Calculated properties

Calculations on Ag5Sn in C2 (-2% biaxial strain in the (100) plane) with PBEsol yield a min. optical phonon freq. at Γ (imag. as negative) of 67.31 cm^-1.